First-principles data

| crystal | space group | method | result |
|---|---|---|---|
| monoclinic La3Y2TaN6 | C2/m, no. 12 | r2SCAN meta-GGA | La 5d orbital occupancy per atom 1.6; normalized first moment of the occupied La 5d projected density of states about EF -3.03 eV; La 4f orbital occupancy per atom 0.2; normalized first moment of the occupied La 4f projected density of states about EF -2.62 eV; Y 4d orbital occupancy per atom 1.4; normalized first moment of the occupied Y 4d projected density of states about EF -3.29 eV |
| tetragonal LaAu3Si | I4mm, no. 107 | r2SCAN meta-GGA | La 5d orbital occupancy per atom 2.1; normalized first moment of the occupied La 5d projected density of states about EF -2.83 eV; La 4f orbital occupancy per atom 0.2; normalized first moment of the occupied La 4f projected density of states about EF -2.36 eV; Au 5d orbital occupancy per atom 9.6; normalized first moment of the occupied Au 5d projected density of states about EF -5.01 eV |
| monoclinic CsSrVSe4 | P21/m, no. 11 | HSE06 hybrid DFT | calculated Eg 1.86 eV |
| Fr2KYbF6 | Fm-3m | r2SCAN meta-GGA | magnetization M 0.10 μB/atom |
| monoclinic C9H10N2O4S | P21, no. 4 | r2SCAN+rVV10 | N 2p orbital occupancy per atom 4.1; normalized first moment of the occupied N 2p projected density of states about the VBM -5.62 eV; S 3p orbital occupancy per atom 3.8; normalized first moment of the occupied S 3p projected density of states about the VBM -2.98 eV |
| SrCoRhO6 | P1 | r2SCAN + spin-orbit coupling | Co orbital moment for magnetization along [0.91 −0.93 1] 0.028 μB; Rh orbital moment for magnetization along [0.91 −0.93 1] 0.015 μB; Co orbital moment for magnetization along [−0.96 1 0.78] 0.032 μB; Rh orbital moment for magnetization along [−0.96 1 0.78] 0.017 μB |
| orthorhombic Ni3CuGe2 | Imma, no. 74 | r2SCAN meta-GGA | plasma energy ħω_p 4.71 eV; root-mean-square Fermi velocity 4.74 ×10⁵ m/s; product of electrical resistivity ρ and carrier mean free path λ 11.2 ×10⁻¹⁶ Ω m²; minimum plasma energy ħω_p 4.37 eV; maximum Drude plasma frequency 5.18 eV; ρ × λ (best axis) 9.50 ×10⁻¹⁶ Ω m² |
| ScCoGe | P-62m | r2SCAN meta-GGA | maximum ρλ over the transport axes 110 ×10⁻¹⁶ Ω m²; current spin polarization 7 % |
| rhombohedral Y5BiSb4 | R-3m, no. 166 | r2SCAN+rVV10 | ε2^inter(3 eV) 11; ε2^inter(5 eV) 10 |
| tetragonal Tl2CuNiCl6 | I4/mmm, no. 139 | r2SCAN+U | ΔHf -0.98 eV atom⁻¹ |
| tetragonal Zr2NiCu3Si4 | P-4m2, no. 115 | r2SCAN meta-GGA | mean Bader basin volume V_Bader of Zr 14.1 Å³; mean Bader basin volume V_Bader of Ni 13.0 Å³; mean Bader basin volume V_Bader of Cu 12.6 Å³; mean Bader basin volume V_Bader of Si 15.3 Å³ |
| monoclinic Rb2PbHg2Se4 | C2/m, no. 12 | r2SCAN+rVV10 | Rb 4p orbital occupancy per atom 6.0; normalized first moment of the occupied Rb 4p projected density of states about the VBM -10.94 eV; Pb 6s orbital occupancy per atom 2.0; normalized first moment of the occupied Pb 6s projected density of states about the VBM -7.09 eV; Pb 6p orbital occupancy per atom 1.7; Hg 5d orbital occupancy per atom 10 |
| monoclinic Ba2PdSb2 | C2/m, no. 12 | r2SCAN+rVV10 | Ba 5p orbital occupancy per atom 6.0; normalized first moment of the occupied Ba 5p projected density of states about EF -13.39 eV; Pd 4d orbital occupancy per atom 9.5; normalized first moment of the occupied Pd 4d projected density of states about EF -2.58 eV; Sb 5s orbital occupancy per atom 1.7; normalized first moment of the occupied Sb 5s projected density of states about EF -8.65 eV |
| tetragonal SrRuIrGe2 | I-4m2, no. 119 | r2SCAN meta-GGA | atomic volume 19.1 Å3/atom |
| orthorhombic YSc2Pt | Cmcm, no. 63 | r2SCAN meta-GGA | shear modulus G 25.2 GPa; elastic modulus 67.8 GPa; Poisson's ratio σ 0.34; ρ 6.50 g/cc; incompressibility K 71.4 GPa; A^U 0.28 |
| Li3NpO4 | I4/mmm | r2SCAN meta-GGA | n-type DOS effective mass 8.5 m0; effective density of states in the conduction band at 300 K 6.2e+20 cm^-3; gap to the next-higher conduction band in the same spin channel 0.12 eV; hole effective mass 4.5 m0; mdh* 11 m0; NV (300 K) 9.5e+20 cm^-3 |
| cubic Sr2FeAmO6 | Fm-3m, no. 225 | r2SCAN+U | Fe 3d orbital occupancy per atom 5.6; normalized first moment of the occupied Fe 3d projected density of states about the VBM -6.10 eV; Am 6d orbital occupancy per atom 1.6; normalized first moment of the occupied Am 6d projected density of states about the VBM -3.74 eV; Am 5f orbital occupancy per atom 5.9; normalized first moment of the occupied Am 5f projected density of states about the VBM -1.36 eV |
| orthorhombic Mg5CuAu6 | Immm, no. 71 | r2SCAN meta-GGA | shear modulus G 30.3 GPa; elastic modulus 82.6 GPa; Poisson's ratio σ 0.36; ρ 11.2 g/cc; incompressibility K 98.9 GPa; A^U 4.3 |
| CuAlGeSe4 | I-4 | r2SCAN meta-GGA | Vzz(Cu) 1.59 ×10²¹ V/m²; EFG asymmetry (Cu) 0.00; Cu quadrupolar coupling constant CQ (absolute value) 8.45 MHz; highest ν_NQR(Cu) 4.23 MHz; Vzz(Al) 0.125 ×10²¹ V/m²; EFG asymmetry (Al) 0.00 |
| La2Ni2Zn | P4/mbm | r2SCAN meta-GGA | ε2^inter(0.5 eV) 77; ε2^inter(0.75 eV) 58; ε2^inter(1 eV) 51; ε2^inter(1.25 eV) 30; ε2^inter(1.5 eV) 29; ε2^inter(2 eV) 21 |
| tetragonal Y5Pd2Te | I4/mcm, no. 140 | r2SCAN meta-GGA | real part of the dielectric constant at a wavelength of 633 nm -4.3; imaginary part of the relative permittivity at 633 nm 13 |
| rhombohedral Y8Si3Te3Se | R-3m, no. 166 | r2SCAN+rVV10 | NN Y–Si separation 2.84 Å; NN Y–Se separation 2.96 Å; NN Y–Te separation 3.10 Å |
| orthorhombic CrCo2B4 | Immm, no. 71 | r2SCAN meta-GGA | elastic tensor component C11 459 GPa; elastic tensor component C12 173 GPa; elastic tensor component C13 184 GPa; elastic tensor component C22 542 GPa; elastic tensor component C23 182 GPa; elastic tensor component C33 615 GPa |
| hexagonal TiBr2 | P63mc, no. 186 | HSE06 hybrid DFT | maximum absolute site-projected moment within Ti spheres 1.60 μB |
| monoclinic Sr2PdZnN | P21/m, no. 11 | r2SCAN meta-GGA | N quadrupolar coupling constant CQ (absolute value) 1.09 MHz; highest ν_NQR(N) 0.949 MHz |
| orthorhombic YIrC2 | Amm2, no. 38 | r2SCAN meta-GGA | density of states at the Fermi level with spin-orbit coupling 0.23 per eV per atom; atomization energy per atom with SOC 6.80 eV atom⁻¹ |
| tetragonal TiNiPt2 | P4/mmm, no. 123 | r2SCAN meta-GGA | electronic DOS at the Fermi energy 0.15 per eV per atom |
| orthorhombic W2Mo3Si3 | Ibam, no. 72 | r2SCAN meta-GGA | mean Bader basin volume V_Bader of W 15.4 Å³; mean Bader basin volume V_Bader of Mo 14.2 Å³; mean Bader basin volume V_Bader of Si 13.5 Å³ |
| trigonal KTlNbCl6 | P-31c, no. 163 | r2SCAN+rVV10 shifted to the HSE06 gap | zero-frequency electronic refractive index 1.93; ion-clamped dielectric constant 3.72; refractive index at 589 nm 1.76; long-wavelength birefringence 0.141; birefringence at 589 nm 0.141; optical absorption edge at 1 μm⁻¹ (direct transitions only) 1.57 eV |
| Sr3Pm2UP6 | C2/m | r2SCAN+rVV10 | Pm 5d orbital occupancy per atom 2.0; U 6d orbital occupancy per atom 3.0; U 5f orbital occupancy per atom 2.7; normalized first moment of the occupied U 5f projected density of states about the VBM -0.65 eV; P 3p orbital occupancy per atom 4.1; normalized first moment of the occupied P 3p projected density of states about the VBM -1.31 eV |
| tetragonal Cs3Mn2Br2Cl5 | I4/mmm, no. 139 | r2SCAN+U+rVV10 | ΔHf -1.95 eV atom⁻¹ |
| Pd3Be | Cmcm | r2SCAN meta-GGA | ε2^inter(0.5 eV) 41; ε2^inter(0.75 eV) 43; ε2^inter(1 eV) 37; ε2^inter(1.25 eV) 33; ε2^inter(1.5 eV) 28; ε2^inter(2 eV) 20 |